Q: What does r2SCAN+rVV10 give for a surface O atom (bonded to H and Si, and to Fe of the adsorbate; donating an H bond to O; 0.3 Å below the adsorbate-free surface's top heavy atom) beside the adsorbed product of the step Fe(CO)5 → Fe(CO)4* + CO on hydroxylated α-cristobalite SiO2(101) (single silanols, 4.9 OH/nm²) (coverage 0.61 per nm²) (remark: the product may have lower forms)?
A: The bond length O-H is 0.97 Å, the bond length O-Si is 1.65 Å, the bond length O-Fe (to the adsorbate) is 2.13 Å and the hydrogen-bond length from H to its acceptor (donated to O) is 2.26 Å.

Task: estimate the rev-vdW-DF2//r2SCAN+rVV10 result for the reaction O(g) → O(surface) on Rh(111) + 8.0 O/nm² (adsorbed on the bare surface) (0.75 nm² cell) (remark: r2SCAN+rVV10 missed its lab check; r2SCAN+rVV10's magnetism here may be an artefact).
Answer: mean reaction energy (from zero up to this coverage) -4.98 eV

Task: estimate the DFT (r2SCAN) result for rhombohedral germanium(II) telluride (space group R3m) (polar rhombohedral structure, in compression along [0001], other stresses relaxed) (remark: past the first instability in r2SCAN).
Answer: transverse strain (along [2-1-10], at 8% compressive strain) 1.5 %, transverse strain (along [2-1-10], at 10% compressive strain) 2.0 %, transverse strain (along [2-1-10], at 12% compressive strain) 2.6 %, transverse strain (along [2-1-10], at 14% compressive strain) 3.3 %, transverse strain (along [2-1-10], at 16% compressive strain) 4.1 % and transverse strain (along [2-1-10], at 18% compressive strain) 5.0 %

Q: What does DD-r2SCAN give for B on Al's site next to Sc on Al's site in wurtzite AlN (space group P63mc) (in its lowest form at each charge) (remark: not checked against measurements)?
A: The transition level above valence band (0/-1) is 6.08 eV, the pressure coefficient of the transition level's height above the valence band (0/-1) is 12 meV/GPa and the pressure coefficient of the transition level's depth below the conduction band (0/-1) is 31 meV/GPa.